Compound, System, Method, Remark, Result
pristine TiN(100), "reaction [C6H6N]* + MoOCl4 → Cl* + [C6H6N]MoOCl3 at a full inhibitor layer of aniline (bound by aniline → C6H6N* + ½ H2; 4.5 per nm²), 1.78 nm² periodic slab, gas held at 10 Pa", transition-state theory on r²SCAN+rVV10, "not checked against measurements; each molecule is taken to wait as the bound ion; from a constrained structure, not a true saddle; its electronic state is in doubt; other bonds change too; the adsorbed precursor is ionized, so this holds only at about one per cell; the top may be a constrained point on the way into the layer; with estimated vibrations", "log10 of the net rate per site in s⁻¹, ignoring competing reactions (250 °C) 2.1; log10 of the net rate per site in s⁻¹, ignoring competing reactions (400 °C) 1.8; log10 of the net rate per site in s⁻¹, ignoring competing reactions (550 °C) 1.4"
clean (110) facet of W, "reaction HfCl4 → HfCl3* + Cl* at a full inhibitor layer of phenol (bound by phenol → C6H5O* + ½ H2; 2.7 per nm²), supercell area of 1.48 nm²", r²SCAN+rVV10, not checked against measurements, reaction energy (from the separated reactants to the adsorbed products) -1.43 eV
clean (0001) facet of Ru, "inhibitor layer of octylphosphonic acid (bound by OctPO3H2 → PC8H18O3* + ½ H2), supercell area of 1.57 nm²", rev-vdW-DF2//r²SCAN+rVV10, r2SCAN+rVV10 missed its lab check on layers' densities and losses, reaction energy per added molecule (from 0 to 0.6 per nm²) -2.25 eV
clean (111) facet of Cu, "(2,4-dimethylpentadienyl)(ethylcyclopentadienyl)ruthenium adsorbed on a full inhibitor layer of 3-hexyne (bound by hexyne → C6H9* + ½ H2; 2.7 per nm²), 1.48 nm² periodic slab, gas held at 10 Pa", transition-state theory on optB88-vdW//r²SCAN+rVV10, not checked against measurements; with estimated vibrations, "log10 of the equilibrium fractional coverage by the intact molecule, ignoring reactions (250 °C) -7.9"
amorphous HfO2 with 6.7 OH per nm², "tetrakis(dimethylamido)hafnium adsorbed on a full inhibitor layer of pinacolborane (bound by HBpin + H* → BC6H12O2* + H2; 3.3 per nm²), less one molecule per cell,, 1.19 nm² cell", transition-state theory on optB88-vdW//r²SCAN+rVV10, not checked against measurements; one patch of a glass that a learned potential made; with estimated vibrations, Arrhenius activation energy of molecular desorption (250 °C) 1.19 eV; log10 of the rate constant of molecular desorption in s⁻¹ (150 °C) 5.0; log10 of the rate constant of molecular desorption in s⁻¹ (250 °C) 7.7; log10 of the rate constant of molecular desorption in s⁻¹ (350 °C) 9.5
amorphous SiO2 with 4.1×10¹⁴ OH/cm², "reaction RuCpEt(CO)2 → Ru(C5H5)Et(CO)* + CO (RuCpEt(CO)2 = dicarbonyl(cyclopentadienyl)(ethyl)ruthenium) at a full inhibitor layer of bis(dimethylamino)dimethylsilane (bound by SiMe2(NMe2)2 + H* → SiC4H12N* + C2H7N; 2.1 per nm²), supercell area of 1.45 nm²", optB88-vdW//r²SCAN+rVV10, "not checked against measurements; from a constrained structure, not a true saddle; one patch of a glass that a learned potential made; the slab has a lower form", "transition-state energy (relative to the separated reactants) 1.79 eV; activation barrier (from the adsorbed state) 2.80 eV; shift of the transition-state energy by the inhibitor (inhibited less uninhibited surface, each at its best site) 0.76 eV"